Computed values

Formula & Theory & Pore-limiting diameter [Å] \\
\hline
Cd(pyrazine)(triazine)NbOF5 at +2% strain & r²SCAN-D4 geometry with van der Waals radii & 4.17 \\